First-principles data

Crystal	Theory	Remark	Binding energy at the global-minimum site with respect to the free atom, positive if bound [eV]	Formation energy at the most stable site, referenced to bulk Ta [eV]	ΔE at the most stable site, relative to an adatom on the defect-free sheet [eV]
Ta adatom on freestanding h-BN monolayer with one missing hexagonal ring (six atoms)	r2SCAN+rVV10	this method missed its lab check	8.17	0.13	-7.37